DFT results

crystal	space group	theory	remark	magnetic moment [Bohr magnetons per atom]
ZnCr<sub>2</sub>ZrSe<sub>6</sub>	Pmc2<sub>1</sub>	r2SCAN+rVV10	the magnetic order is undecided	0.6
Sc<sub>3</sub>InSe<sub>4</sub>	P4/mmm	r2SCAN+rVV10	the magnetic order is undecided	0.0
Fe<sub>4</sub>PS<sub>7</sub>	R3	DFT (r2SCAN)	the magnetic order is undecided	0.1
Lu2CuFeO5	P-6m2	r2SCAN+U	-	0.0
AuAlWO6	Pmma	DFT (r2SCAN)	-	0.0
ScPtSi	Pnma	DFT (r2SCAN)	-	0.0
LaScHfO<sub>5</sub>	Pnnm	DFT (r2SCAN)	-	0.0
HfCrP	Pnma	DFT (r2SCAN)	-	0.0
BaP	P-62m	r2SCAN+rVV10	-	0.0
Ba<sub>2</sub>Sm<sub>2</sub>Mn<sub>2</sub>Fe<sub>2</sub>O<sub>11</sub>	P-42m	DFT (r2SCAN)	4f moments left out	0.0
In<sub>7</sub>Te	Fm-3m	DFT (r2SCAN)	-	0.0
Ni<sub>2</sub>GaAlS<sub>5</sub>	Pmc2<sub>1</sub>	r2SCAN+rVV10	the magnetic order is undecided	0.0
Cu<sub>5</sub>Te<sub>2</sub>F	I-4c2	r2SCAN+rVV10	-	0.0
Fe<sub>2</sub>Ti<sub>2</sub>O<sub>7</sub>	Cm	hybrid DFT (HSE06)	-	0.0
RuO(PO<sub>4</sub>)	C2/c	DFT (r2SCAN)	-	0.0
Mg<sub>2</sub>NiP<sub>2</sub>	Pnma	r2SCAN+rVV10	-	0.0